DFT results

compound & symmetry & functional & remark & lowest q = 0 optical phonon frequency ν$_{opt}$ (minus sign if imaginary) [1/cm] \\
\hline
IrCoSi2 & P4/mmm & PET-OMat-S (machine-learned potential) & doubtful: it relaxed to a cell whose proportions differ from the given one's by over 8% & 20.09 \\